[r²SCAN+rVV10] Pu₂PaCs₂Se₆ (C2/m, monoclinic): magnetic moment per atom = 0.0 Bohr magnetons per atom